Computed values

At the GGA-PBEsol level, barium calcium bismuth oxide (Ba2Ca3Bi2O2) [#115] shows a hole effective mass (harmonic mean over directions) of 0.191 m_0 and a highest zone-center phonon frequency of the computed cell of 420.2 cm-1. At the GGA-PBEsol level, TaRuCoZn intermetallic [#216] shows an elastic constant C44 of 119.3 GPa, a direction-averaged ωp of 1.992 eV, a direction-averaged resistivity scaling figure of merit (ρ0λ) of 53.53 10⁻¹⁶ Ω m², an isotropic Poisson ratio (VRH) of 0.317, a polycrystalline longitudinal elastic wave velocity vl of 5.458 km s⁻¹ and a transverse elastic wave velocity in the polycrystal of 2.824 km s⁻¹.